Calculated properties

| compound | system | method | remark | result |
|---|---|---|---|---|
| NH$_{2}$ adsorbed on Cu(100) with 0.5 ML Cl in fourfold hollow sites, c(2×2) | molecular adsorption, coverage 0.99 nm⁻² | r²SCAN+rVV10 | a bond of the surface opens | deformation energy of the surface 1.42 eV; deformation energy of the adsorbate 0.03 eV; interaction energy of the deformed adsorbate and surface -2.57 eV; nonlocal dispersion term of the adsorption energy -0.20 eV; zero-point energy change on adsorption 0.20 eV; highest harmonic wavenumber of the adsorbate 3561 cm-1 |
| GaMe3 adsorbed on α-quartz SiO2(0001) with 9.7 F per nm² | molecular adsorption, coverage 0.70 nm⁻² | r²SCAN+rVV10 | - | deformation energy of the surface 0.01 eV; deformation energy of the adsorbate 0.01 eV; interaction energy of the deformed adsorbate and surface -0.39 eV; nonlocal dispersion term of the adsorption energy -0.23 eV |
| pyridine adsorbed on bare Ge(111), with adatoms and rest atoms (2×2) | coverage 0.60 per nm², intact | r²SCAN+rVV10 | - | deformation energy of the surface 0.93 eV; deformation energy of the adsorbate 0.04 eV; interaction energy of the deformed adsorbate and surface -1.77 eV; nonlocal dispersion term of the adsorption energy -0.30 eV |
| atomic N on the fluorinated (110) surface of rutile GeO$_{2}$, with on-top F at 5.6 per nm² and bridging F at 5.6 per nm² | coverage of 0.93 nm⁻² | r²SCAN+rVV10 | at best metastable, as a reacted form is lower in r2SCAN+rVV10 | deformation energy of the surface 0.00 eV; interaction energy of the deformed adsorbate and surface -0.09 eV; nonlocal dispersion term of the adsorption energy -0.06 eV; zero-point energy change on adsorption 0.01 eV |
| trisilylamine adsorbed on GaN(0001), with NH2 on three in four of the top Ga atoms and NH3 on the rest | molecular adsorption, coverage 0.95 nm⁻² | r²SCAN+rVV10 | the slab has an unscreened polarization field | deformation energy of the surface 0.00 eV; deformation energy of the adsorbate 0.03 eV; interaction energy of the deformed adsorbate and surface -0.54 eV; nonlocal dispersion term of the adsorption energy -0.35 eV |
| OH on clean RuO$_{2}$(110) | molecular adsorption, coverage 0.85 nm⁻² | r²SCAN+rVV10 | the slab's magnetism is unchecked; the slab's magnetism is probably much exaggerated | deformation energy of the surface 0.30 eV; deformation energy of the adsorbate 0.00 eV; interaction energy of the deformed adsorbate and surface -3.36 eV; nonlocal dispersion term of the adsorption energy -0.13 eV; zero-point energy change on adsorption 0.13 eV; highest harmonic wavenumber of the adsorbate 3682 cm-1 |
| C2H4 adsorbed on amorphous HfO2 with 6.7 F per nm² | coverage 0.84 per nm², intact | r²SCAN+rVV10 | one small patch, and a learned potential made the glass; the surface is metastable, as it has a lower form | deformation energy of the surface 0.19 eV; deformation energy of the adsorbate 0.00 eV; interaction energy of the deformed adsorbate and surface -0.85 eV; nonlocal dispersion term of the adsorption energy -0.18 eV; zero-point energy change on adsorption 0.07 eV; highest harmonic wavenumber of the adsorbate 3240 cm-1 |
| DEZ on clean NiO(100) | molecular adsorption, coverage 0.73 nm⁻² | r²SCAN+rVV10 | no Hubbard U | deformation energy of the surface 0.14 eV; deformation energy of the adsorbate 0.38 eV; interaction energy of the deformed adsorbate and surface -1.89 eV; nonlocal dispersion term of the adsorption energy -0.55 eV |
| GaMe3 adsorbed on bare GaSb(110) | coverage 0.63 per nm², intact | r²SCAN+rVV10 | at best metastable, as a reacted form is lower in r2SCAN+rVV10 | deformation energy of the surface 0.16 eV; deformation energy of the adsorbate 0.44 eV; interaction energy of the deformed adsorbate and surface -1.48 eV; nonlocal dispersion term of the adsorption energy -0.35 eV |
| ethanol on bare GaP(110) | molecular adsorption, coverage 0.80 nm⁻² | r²SCAN+rVV10 | - | deformation energy of the surface 0.16 eV; deformation energy of the adsorbate 0.05 eV; interaction energy of the deformed adsorbate and surface -1.42 eV; nonlocal dispersion term of the adsorption energy -0.22 eV |
| Ti(OiPr)4 adsorbed on bare MgO(100) | molecular adsorption, coverage 0.57 nm⁻² | r²SCAN+rVV10 | - | deformation energy of the surface 0.88 eV; deformation energy of the adsorbate 2.61 eV; interaction energy of the deformed adsorbate and surface -6.04 eV; nonlocal dispersion term of the adsorption energy -1.02 eV |
| N$_{2}$H$_{4}$ on the fully Si–Cl terminated Si(111) surface | molecular adsorption, coverage 0.87 nm⁻² | r²SCAN+rVV10 | - | deformation energy of the surface 0.00 eV; deformation energy of the adsorbate 0.00 eV; interaction energy of the deformed adsorbate and surface -0.22 eV; nonlocal dispersion term of the adsorption energy -0.11 eV; zero-point energy change on adsorption 0.02 eV; highest harmonic wavenumber of the adsorbate 3547 cm-1 |
| atomic N adsorbate on a bare amorphous Al$_{2}$O$_{3}$ slab | coverage of 0.90 nm⁻² | r²SCAN+rVV10 | one small patch, and a learned potential made the glass | deformation energy of the surface 0.75 eV; interaction energy of the deformed adsorbate and surface -1.97 eV; nonlocal dispersion term of the adsorption energy -0.06 eV; zero-point energy change on adsorption 0.08 eV; highest harmonic wavenumber of the adsorbate 901 cm-1 |
| ethanol on bare ZrN(100) | molecular adsorption, coverage 0.73 nm⁻² | r²SCAN+rVV10 | - | deformation energy of the surface 0.03 eV; deformation energy of the adsorbate 0.02 eV; interaction energy of the deformed adsorbate and surface -1.06 eV; nonlocal dispersion term of the adsorption energy -0.27 eV |
| EtOH adsorbed on bare TaC(100) | coverage 0.78 per nm², intact | r²SCAN+rVV10 | - | deformation energy of the surface 0.08 eV; deformation energy of the adsorbate 0.03 eV; interaction energy of the deformed adsorbate and surface -1.16 eV; nonlocal dispersion term of the adsorption energy -0.27 eV |
| dicobalt hexacarbonyl tert-butylacetylene adsorbed on bare β-Ga2O3(010) | molecular adsorption, coverage 0.73 nm⁻² | r²SCAN+rVV10 | the surface is metastable, as it has a lower form | deformation energy of the surface 2.04 eV; deformation energy of the adsorbate 2.10 eV; interaction energy of the deformed adsorbate and surface -6.40 eV; nonlocal dispersion term of the adsorption energy -0.92 eV |
| TDMAS adsorption on bare Pd(111) | molecular adsorption, coverage 0.95 nm⁻² | r²SCAN+rVV10 | partly dissociated, with a bond stretched by over 18%; at best metastable, as a reacted form is lower in r2SCAN+rVV10 | deformation energy of the surface 0.07 eV; deformation energy of the adsorbate 5.25 eV; interaction energy of the deformed adsorbate and surface -7.22 eV; nonlocal dispersion term of the adsorption energy -1.10 eV |
| RuCp2 adsorbed on AlN(10-10), with one NH2 on each top Al and one H on each top N | molecular adsorption, coverage 1.08 nm⁻² | r²SCAN+rVV10 | - | deformation energy of the surface 0.01 eV; deformation energy of the adsorbate 0.00 eV; interaction energy of the deformed adsorbate and surface -0.61 eV; nonlocal dispersion term of the adsorption energy -0.44 eV |
| hexafluorobutadiene adsorbed on bare wurtzite ZnO(10-10) | molecular adsorption, coverage 0.75 nm⁻² | r²SCAN+rVV10 | a bond of the surface opens | deformation energy of the surface 2.27 eV; deformation energy of the adsorbate 4.68 eV; interaction energy of the deformed adsorbate and surface -9.24 eV; nonlocal dispersion term of the adsorption energy -0.44 eV |
| trisilylamine adsorbed on fluorinated anatase TiO2(101), with 5.2 terminal F and 5.2 bridging F per nm² | coverage 0.86 per nm², intact | r²SCAN+rVV10 | the gap nearly closes, so it's sensitive to the cell and method; at best metastable, as a reacted form is lower in r2SCAN+rVV10 | deformation energy of the surface 0.01 eV; deformation energy of the adsorbate 0.03 eV; interaction energy of the deformed adsorbate and surface -0.45 eV; nonlocal dispersion term of the adsorption energy -0.32 eV |
| SiH$_{2}$I$_{2}$/Ni(111), clean surface | molecular adsorption, coverage 1.20 nm⁻² | r²SCAN+rVV10 | at best metastable, as a reacted form is lower in r2SCAN+rVV10 | deformation energy of the surface 0.07 eV; deformation energy of the adsorbate 0.15 eV; interaction energy of the deformed adsorbate and surface -1.42 eV; nonlocal dispersion term of the adsorption energy -0.66 eV; zero-point energy change on adsorption -0.04 eV; highest harmonic wavenumber of the adsorbate 2224 cm-1 |
| MeOH adsorbed on bare zinc-blende ZnS(110) | molecular adsorption, coverage 0.82 nm⁻² | r²SCAN+rVV10 | - | deformation energy of the surface 0.17 eV; deformation energy of the adsorbate 0.02 eV; interaction energy of the deformed adsorbate and surface -1.22 eV; nonlocal dispersion term of the adsorption energy -0.17 eV; zero-point energy change on adsorption 0.06 eV; highest harmonic wavenumber of the adsorbate 3582 cm-1 |